Computed values

Tl2BaPtO4 (space group I-4m2, No. 119) / HSE03 / volume 17.9 Å³/atom
Lu3GaN (space group Pm-3m, No. 221) / SevenNet-0 (machine-learned potential) / volume 19.6 Å³/atom
Ba3Sc2S6 (space group I4/mmm, No. 139) / r²SCAN-L / volume 27.4 Å³/atom
ZrSn3S6Te2 (space group P3m1, No. 156) / optPBE-vdW / volume 26.3 Å³/atom